Relaxed structures from a DFT study of one Zr atom on free-standing monolayer 1H-WS2 with two neighbouring empty S columns

They can include metastable forms and reference structures, such as a clean host or a free molecule. Learned potentials proposed many of the starting structures, and made any amorphous part.

A slab (S50W27Zr), relaxed in r2SCAN+rVV10:
78
Lattice="14.2655 8.2362 0 -14.2655 8.2362 0 0 0 17" pbc="T T F"
S -2.336 4.132 6.712
S 12.027 6.945 6.737
S 10.363 9.578 6.746
S 0.751 4.016 6.771
S -5.552 4.107 6.778
S 3.94 4.065 6.806
S 7.139 4.12 6.81
S 2.381 6.825 6.793
S -10.418 6.879 6.807
S -7.168 6.87 6.796
S -3.968 6.875 6.773
S -0.781 6.868 6.769
S 5.563 6.852 6.811
S 8.779 6.877 6.811
S -12.029 9.463 6.789
S -8.762 9.601 6.811
S -5.554 9.624 6.798
S -2.36 9.641 6.778
S 0.806 9.619 6.781
S 3.965 9.611 6.797
S 7.16 9.608 6.803
S -3.918 12.388 6.797
S -0.719 12.449 6.774
S 2.332 12.436 6.777
S 5.53 12.359 6.8
W -2.306 2.274 8.246
W 0.653 2.138 8.316
W -3.951 5.021 8.314
W -0.79 5.004 8.306
W 2.349 4.972 8.346
W -5.557 7.78 8.347
W -2.369 7.79 8.329
W 0.799 7.773 8.339
W 10.421 7.798 8.338
W -3.942 10.546 8.349
W 8.771 10.521 8.343
W -0.763 10.562 8.336
W 2.368 10.552 8.344
W -2.294 13.336 8.331
W 0.805 13.455 8.321
W -0.579 15.889 8.253
W -7.139 5.034 8.351
W 5.537 5.012 8.367
W -12.069 7.679 8.359
W -8.768 7.777 8.365
W 3.961 7.768 8.358
W 7.17 7.778 8.365
W -10.377 10.47 8.362
W -7.149 10.522 8.364
W 5.555 10.524 8.359
W -5.512 13.282 8.361
W 3.922 13.293 8.355
S -2.343 4.049 9.855
S 0.718 3.984 9.881
S -5.526 4.119 9.893
S 3.924 4.073 9.914
S -0.791 6.846 9.88
S 2.363 6.824 9.904
S -10.422 6.873 9.92
S -7.154 6.865 9.913
S -3.951 6.853 9.887
S 5.558 6.857 9.918
S 8.8 6.884 9.906
S -12.083 9.486 9.928
S -8.764 9.602 9.919
S -5.539 9.615 9.908
S -2.349 9.63 9.897
S 0.799 9.617 9.897
S 3.953 9.618 9.911
S 7.173 9.616 9.913
S 10.464 9.607 9.92
S -7.121 12.357 9.921
S -3.897 12.39 9.901
S -0.709 12.448 9.886
S 2.31 12.435 9.896
S 5.532 12.363 9.911
S -2.132 15.185 9.938
Zr -1.05 1.091 10.288

A slab (S50W27Zr), relaxed in r2SCAN+rVV10:
78
Lattice="14.2655 8.2362 0 -14.2655 8.2362 0 0 0 17" pbc="T T F"
S 12.032 6.962 6.736
S -0.786 12.44 6.745
S 2.413 12.403 6.711
S 2.185 1.342 6.789
S 0.752 4.029 6.805
S -5.529 4.143 6.779
S -2.326 4.056 6.776
S 3.937 4.103 6.808
S 7.141 4.141 6.808
S 2.369 6.848 6.794
S -10.41 6.898 6.77
S -7.161 6.904 6.792
S -3.956 6.882 6.796
S -0.794 6.864 6.798
S 5.561 6.87 6.797
S 8.773 6.903 6.795
S -8.772 9.634 6.804
S -5.547 9.646 6.809
S 0.784 9.63 6.777
S 3.973 9.617 6.772
S 7.173 9.627 6.777
S 10.426 9.643 6.773
S -2.362 9.652 6.801
S -3.917 12.419 6.81
S 5.561 12.381 6.768
W 0.818 13.357 8.245
W -2.206 2.223 8.32
W -3.939 5.029 8.342
W -7.131 5.06 8.337
W -12.086 7.75 8.315
W -8.782 7.802 8.345
W 0.793 7.791 8.349
W 3.963 7.789 8.346
W 7.165 7.804 8.348
W 10.405 7.835 8.33
W 13.476 8.043 8.252
W 5.566 10.544 8.328
W 8.769 10.549 8.335
W -0.766 10.59 8.342
W 2.376 10.559 8.313
W 3.942 13.305 8.305
W -2.298 13.379 8.337
W 0.619 2.2 8.358
W 3.882 2.27 8.36
W -0.789 5.004 8.353
W 2.354 5.009 8.363
W 5.541 5.039 8.362
W 8.749 5.076 8.36
W -5.555 7.801 8.357
W -2.371 7.803 8.357
W -7.153 10.543 8.365
W -3.942 10.575 8.363
S 2.179 1.285 9.926
S -2.337 4.037 9.894
S 0.746 4.029 9.918
S -5.534 4.138 9.896
S 3.937 4.101 9.917
S 7.144 4.145 9.919
S -10.453 6.886 9.88
S -7.171 6.889 9.903
S -3.957 6.868 9.909
S -0.789 6.864 9.91
S 2.372 6.863 9.911
S 5.56 6.886 9.907
S 8.785 6.92 9.899
S 12.088 7.052 9.938
S -8.773 9.616 9.912
S -5.545 9.639 9.916
S 0.807 9.646 9.891
S 3.963 9.643 9.886
S 7.169 9.641 9.896
S -2.348 9.658 9.911
S 10.43 9.652 9.885
S -3.901 12.433 9.905
S 2.337 12.439 9.854
S 5.536 12.383 9.878
S -0.711 12.511 9.919
Zr 0.422 15.032 10.289

A slab (S50W27Zr), relaxed in r2SCAN+rVV10:
78
Lattice="14.2655 8.2362 0 -14.2655 8.2362 0 0 0 17" pbc="T T F"
S 0.703 4.065 6.571
S 3.963 4.096 6.579
S 7.179 4.149 6.644
S -2.341 4.158 6.613
S -10.429 6.828 6.614
S 2.39 6.84 6.627
S -7.17 6.878 6.637
S -3.966 6.898 6.635
S -0.789 6.905 6.627
S 5.605 6.872 6.647
S -8.75 9.618 6.584
S -5.537 9.647 6.632
S 0.816 9.629 6.641
S 3.994 9.608 6.644
S -2.351 9.661 6.64
S 2.378 12.394 6.638
S -5.535 4.115 6.656
S 8.856 6.911 6.698
S 7.204 9.618 6.673
S 10.443 9.608 6.702
S 5.557 12.347 6.653
S -3.86 12.436 6.676
S -0.702 12.453 6.66
S 2.097 1.221 6.818
S 12.203 7.046 6.769
W 3.907 2.263 8.076
W 0.38 2.336 8.171
W -2.245 2.382 8.195
W -7.136 5.046 8.206
W 2.357 4.967 8.155
W 5.552 5.024 8.185
W -3.962 5.067 8.2
W -0.783 5.075 8.197
W -12.077 7.484 8.216
W -8.802 7.796 8.17
W -5.564 7.808 8.19
W -2.371 7.818 8.196
W 0.807 7.783 8.188
W 3.987 7.765 8.194
W 7.201 7.783 8.228
W -7.149 10.534 8.181
W 2.401 10.527 8.204
W 5.578 10.518 8.219
W 8.778 10.545 8.241
W -3.936 10.563 8.203
W -0.753 10.559 8.211
W -5.486 13.3 8.225
W 3.961 13.268 8.218
W 0.876 13.364 8.217
W 10.447 7.803 8.29
W -2.249 13.349 8.258
W -0.479 15.834 8.451
S 3.918 4.03 9.689
S 7.143 4.123 9.747
S 2.388 6.806 9.728
S -7.186 6.906 9.738
S -8.823 9.624 9.693
S -5.56 9.639 9.746
S 0.748 4.037 9.752
S -5.538 4.159 9.772
S -2.354 4.156 9.768
S 5.571 6.845 9.756
S -10.423 6.887 9.781
S -3.971 6.904 9.755
S -0.781 6.903 9.76
S 8.79 6.876 9.802
S -2.355 9.647 9.764
S 0.82 9.606 9.759
S 3.98 9.592 9.766
S 7.175 9.614 9.786
S 10.419 9.646 9.846
S -3.893 12.382 9.771
S -0.684 12.407 9.789
S 2.372 12.382 9.78
S 5.56 12.357 9.778
S 1.069 0.732 9.862
S -2.238 15.1 9.993
Zr -1.354 0.956 10.429

A slab (S50W27Zr, net moment 2 μB), relaxed in r2SCAN+rVV10:
78
Lattice="14.2655 8.2362 0 -14.2655 8.2362 0 0 0 17" pbc="T T F"
S 0.748 4.008 6.717
S 3.962 4.103 6.72
S -2.323 4.152 6.725
S -11.963 9.52 6.65
S -8.715 9.639 6.711
S 10.34 9.618 6.7
S -5.531 4.16 6.767
S 7.164 4.156 6.761
S 2.379 6.847 6.792
S -10.404 6.883 6.793
S -7.117 6.894 6.761
S -3.92 6.899 6.778
S -0.756 6.867 6.8
S 5.551 6.891 6.776
S 8.755 6.9 6.765
S 12.026 6.981 6.763
S -5.5 9.658 6.774
S -2.317 9.671 6.809
S 0.82 9.661 6.826
S 3.956 9.656 6.817
S 7.141 9.654 6.781
S -3.868 12.432 6.803
S 5.524 12.406 6.819
S -0.683 12.509 6.856
S 2.358 12.486 6.861
W 0.761 2.135 8.219
W -2.303 2.279 8.216
W -10.365 10.485 8.221
W 2.357 4.943 8.303
W -3.925 5.046 8.322
W -0.751 4.97 8.318
W 5.548 5.034 8.314
W -7.117 5.076 8.342
W 8.758 5.077 8.33
W -8.732 7.822 8.298
W -5.522 7.816 8.329
W 7.156 7.808 8.329
W 10.373 7.841 8.292
W 13.57 7.959 8.318
W -7.126 10.557 8.308
W 8.763 10.562 8.314
W -2.339 7.804 8.352
W 0.817 7.785 8.361
W 3.967 7.784 8.352
W -11.882 7.897 8.365
W -3.918 10.582 8.352
W -0.747 10.6 8.386
W 2.387 10.588 8.393
W 5.562 10.562 8.366
W 3.953 13.346 8.406
W -2.285 13.391 8.373
W 0.848 13.459 8.448
S 3.927 4.027 9.833
S -8.786 9.647 9.828
S 0.808 3.842 9.884
S -2.306 4.032 9.868
S -5.514 4.149 9.883
S 7.147 4.144 9.875
S -0.758 6.824 9.895
S 2.386 6.792 9.888
S -7.131 6.925 9.878
S -3.936 6.879 9.893
S 5.564 6.861 9.889
S 8.77 6.916 9.868
S -10.31 7.025 9.925
S 11.993 7.068 9.93
S -2.344 9.65 9.92
S 0.815 9.629 9.935
S 3.979 9.624 9.925
S 7.181 9.639 9.893
S -5.539 9.654 9.885
S 10.425 9.659 9.864
S -3.91 12.433 9.902
S 5.576 12.404 9.929
S 2.375 12.44 9.978
S -0.732 12.458 9.957
S 0.811 15.389 9.978
Zr -1.008 1.276 10.35

A slab (S50W27Zr, net moment 2 μB), relaxed in r2SCAN+rVV10:
78
Lattice="14.2655 8.2362 0 -14.2655 8.2362 0 0 0 17" pbc="T T F"
S 2.19 1.301 6.707
S 0.751 4.078 6.826
S 3.944 4.171 6.796
S -10.351 6.873 6.839
S -8.665 9.606 6.75
S -5.519 4.144 6.898
S -2.319 4.055 6.904
S 7.172 4.174 6.861
S -7.09 6.872 6.856
S -3.904 6.878 6.905
S -0.769 6.858 6.94
S 2.37 6.883 6.913
S 5.557 6.904 6.894
S 8.783 6.92 6.901
S 10.426 9.647 6.884
S -5.482 9.654 6.878
S -2.316 9.664 6.944
S 3.951 9.665 6.942
S 7.152 9.654 6.908
S -3.862 12.442 6.936
S 5.52 12.398 6.926
S 12.123 7.004 6.951
S 0.81 9.662 6.963
S -0.704 12.503 6.998
S 2.321 12.484 6.992
W -10.336 10.495 8.239
W 0.581 2.147 8.262
W -12.043 7.785 8.305
W -2.221 2.219 8.439
W 2.358 4.978 8.405
W 5.543 5.033 8.412
W -8.714 7.829 8.354
W -5.519 7.807 8.434
W -7.128 10.557 8.386
W -3.925 5.032 8.462
W -0.758 4.967 8.468
W -7.121 5.069 8.451
W 8.757 5.085 8.451
W -2.345 7.798 8.491
W 0.807 7.789 8.498
W 3.966 7.794 8.473
W 7.16 7.812 8.456
W 10.395 7.848 8.462
W -3.923 10.581 8.474
W -0.755 10.595 8.527
W 2.381 10.59 8.525
W 5.56 10.567 8.486
W 8.768 10.556 8.455
W -2.291 13.384 8.534
W 3.941 13.36 8.493
W 13.504 8.001 8.565
W 0.805 13.456 8.593
S 3.911 3.994 9.925
S -10.383 7.088 9.937
S -8.796 9.644 9.892
S 0.822 3.829 9.974
S -2.319 4.027 10.013
S -5.528 4.147 10.013
S 7.136 4.134 9.97
S -0.766 6.824 10.042
S 2.388 6.802 10.013
S -7.148 6.927 9.969
S -3.95 6.874 10.022
S 5.562 6.851 10.001
S 8.763 6.916 10.007
S 7.174 9.641 10.022
S -5.559 9.65 9.985
S 10.415 9.661 10.007
S -3.934 12.423 10.038
S 5.555 12.424 10.034
S 11.964 7.04 10.099
S -2.361 9.646 10.053
S 0.812 9.631 10.074
S 3.982 9.63 10.051
S -0.747 12.449 10.112
S 2.377 12.452 10.097
S 0.799 15.412 10.147
Zr 2.243 1.392 10.293

A slab (S50W27Zr, net moment 2 μB), relaxed in r2SCAN+rVV10:
78
Lattice="14.2655 8.2362 0 -14.2655 8.2362 0 0 0 17" pbc="T T F"
S 2.194 1.339 6.715
S 7.179 4.146 6.719
S 3.966 4.196 6.671
S 5.609 6.914 6.747
S -8.696 9.557 6.661
S -5.531 9.604 6.744
S -3.905 12.38 6.733
S -0.731 12.396 6.742
S -2.317 4.046 6.811
S -5.522 4.118 6.806
S 0.753 4.063 6.756
S -3.948 6.841 6.78
S -0.784 6.837 6.788
S -10.451 6.895 6.783
S -7.151 6.85 6.772
S 2.388 6.869 6.757
S 8.849 6.927 6.778
S -2.35 9.603 6.756
S 0.823 9.612 6.773
S 3.985 9.646 6.779
S 10.485 9.637 6.815
S 7.197 9.652 6.79
S 2.342 12.432 6.785
S 5.515 12.395 6.807
S -2.105 15.217 6.795
W 3.971 2.321 8.144
W 0.621 2.222 8.3
W 2.387 5.019 8.291
W 5.592 5.055 8.27
W -8.776 7.801 8.289
W -5.551 7.779 8.321
W -2.367 7.778 8.338
W 0.812 7.774 8.333
W 3.991 7.791 8.318
W 7.209 7.807 8.325
W -12.105 7.855 8.304
W -7.147 10.533 8.271
W -3.941 10.536 8.301
W -0.769 10.531 8.319
W 2.383 10.555 8.337
W -5.485 13.293 8.294
W -2.312 13.292 8.308
W 0.721 13.379 8.331
W -2.17 2.259 8.365
W -7.139 5.045 8.352
W -3.934 5.023 8.36
W -0.765 5.006 8.362
W 10.471 7.818 8.355
W 5.57 10.55 8.35
W 8.798 10.53 8.36
W 3.894 13.327 8.362
W -0.5 15.695 8.472
S 3.999 4.115 9.826
S -8.814 9.628 9.809
S -7.096 12.367 9.831
S 0.819 4.041 9.946
S -5.531 4.125 9.912
S -2.322 4.054 9.914
S 2.407 6.845 9.873
S -7.176 6.899 9.875
S -3.962 6.871 9.901
S -0.776 6.865 9.902
S 5.601 6.872 9.857
S 8.818 6.885 9.871
S -10.465 7.003 9.869
S -5.562 9.633 9.851
S -2.366 9.628 9.88
S 0.81 9.615 9.887
S 3.977 9.623 9.895
S 7.186 9.623 9.902
S 10.478 9.628 9.913
S -3.923 12.367 9.857
S -0.753 12.392 9.89
S 2.301 12.438 9.902
S 5.518 12.394 9.907
S -2.201 15.068 9.964
S -13.569 8.636 10.134
Zr 2.418 2.103 10.339

A slab (S50W27Zr, net moment 2 μB), relaxed in r2SCAN+rVV10:
78
Lattice="14.2655 8.2362 0 -14.2655 8.2362 0 0 0 17" pbc="T T F"
S 0.82 0.564 6.728
S 3.993 4.179 6.747
S -8.682 9.595 6.723
S -0.686 12.396 6.745
S -2.155 15.169 6.736
S 0.788 3.959 6.825
S -2.331 4.143 6.78
S -5.517 4.152 6.783
S 7.2 4.156 6.768
S -0.752 6.848 6.783
S 2.41 6.82 6.792
S -7.153 6.896 6.791
S -3.939 6.894 6.772
S 5.627 6.897 6.77
S 8.846 6.922 6.773
S -10.456 6.958 6.768
S -5.498 9.637 6.761
S -2.319 9.624 6.762
S 0.848 9.596 6.772
S 4.011 9.613 6.768
S 7.208 9.654 6.767
S 10.474 9.671 6.787
S -3.865 12.395 6.759
S 2.389 12.397 6.754
S 5.546 12.398 6.781
W 4.141 2.418 8.302
W -7.124 5.059 8.336
W -3.942 5.079 8.346
W 5.619 5.077 8.334
W -8.775 7.83 8.327
W -5.528 7.814 8.331
W -2.341 7.799 8.336
W 0.835 7.769 8.34
W 4.016 7.78 8.334
W 7.228 7.825 8.323
W 10.47 7.838 8.322
W -7.084 10.54 8.321
W -0.728 10.537 8.324
W 2.423 10.532 8.329
W 5.591 10.547 8.33
W -3.899 10.554 8.319
W 8.8 10.557 8.333
W -5.451 13.312 8.316
W -2.248 13.309 8.314
W 0.852 13.316 8.326
W 3.933 13.323 8.338
W -0.452 15.741 8.324
W 0.293 2.213 8.386
W -2.236 2.414 8.375
W -0.762 5.03 8.361
W 2.42 4.988 8.364
W -12.159 7.509 8.355
S -5.527 4.147 9.896
S -2.352 4.157 9.948
S -10.422 6.937 9.92
S -7.154 6.903 9.874
S -3.945 6.907 9.903
S -0.759 6.883 9.905
S 2.421 6.851 9.898
S 5.64 6.91 9.887
S 8.846 6.916 9.865
S -8.696 9.625 9.906
S -5.498 9.646 9.886
S -2.324 9.64 9.888
S 0.844 9.611 9.888
S 4.011 9.619 9.892
S 7.206 9.647 9.889
S 10.456 9.648 9.9
S -7.04 12.39 9.875
S -3.863 12.397 9.868
S -0.692 12.4 9.897
S 2.381 12.393 9.905
S 5.546 12.389 9.887
S -2.192 15.151 9.887
S 0.78 4.074 10.015
S 4.043 4.188 9.964
S -13.552 8.592 10.107
Zr 2.379 2.177 10.277

A slab (S50W27Zr), relaxed in r2SCAN+rVV10:
78
Lattice="14.2655 8.2362 0 -14.2655 8.2362 0 0 0 17" pbc="T T F"
Zr -12.044 9.411 6.678
S 0.734 15.395 6.727
S -2.321 4.084 6.842
S -0.74 6.834 6.832
S 0.839 9.627 6.803
S 4.008 9.629 6.831
S -2.339 9.653 6.828
S -0.757 12.434 6.771
S 2.417 12.437 6.757
S 5.569 12.444 6.842
S 0.858 3.815 6.888
S 3.985 4.043 6.93
S -5.522 4.17 6.864
S 7.178 4.171 6.928
S 2.42 6.79 6.879
S -3.936 6.905 6.851
S 5.598 6.873 6.893
S 8.794 6.939 6.908
S -7.134 6.955 6.906
S 11.974 7.036 6.857
S -8.695 9.686 6.938
S -5.514 9.678 6.896
S 7.188 9.656 6.868
S 10.411 9.673 6.873
S -3.912 12.442 6.867
S -10.391 7.142 6.95
W 2.409 10.592 8.349
W 0.864 13.424 8.253
W -2.259 2.306 8.431
W -0.733 4.977 8.401
W -7.115 5.096 8.423
W -3.921 5.07 8.412
W -5.5 7.831 8.443
W -2.322 7.807 8.389
W 0.833 7.787 8.38
W 3.994 7.799 8.417
W 7.18 7.836 8.447
W 13.536 8.088 8.398
W -3.891 10.593 8.42
W -0.729 10.586 8.35
W 5.574 10.587 8.398
W 8.774 10.584 8.432
W -2.278 13.372 8.382
W 3.956 13.383 8.378
W 2.388 4.943 8.469
W 5.576 5.065 8.489
W 8.788 5.105 8.461
W -8.694 7.895 8.507
W 10.412 7.877 8.455
W -10.204 10.54 8.548
W -7.072 10.582 8.501
W 0.426 2.142 8.602
W -12.17 7.616 8.66
S -0.742 6.859 9.936
S -2.283 9.664 9.945
S 0.84 9.658 9.912
S 3.97 9.676 9.942
S 5.528 12.43 9.949
S -0.651 12.49 9.877
S 2.356 12.485 9.892
S -2.315 4.115 9.972
S -5.515 4.18 9.979
S 7.204 4.194 10.037
S -7.088 6.907 10.013
S -3.891 6.904 9.975
S 2.392 6.861 9.961
S 5.577 6.928 10.008
S 8.8 6.949 10.009
S 12.106 6.994 9.966
S -5.445 9.664 10.012
S 7.161 9.686 9.984
S 10.422 9.692 10.012
S -3.842 12.44 9.978
S 0.772 4.027 10.054
S 3.973 4.143 10.07
S -10.352 6.927 10.05
S -8.635 9.651 10.112
S 0.897 0.527 10.322
